According to PBEsol+DMFT, Zr3V2C3N2 (I4/mmm, no. 139) has a largest long-lived d-shell local moment in the paramagnetic state of 0.317 Bohr magnetons, a largest instantaneous d-electron local moment of 1.801 Bohr magnetons and a quasiparticle mass enhancement of 1.266.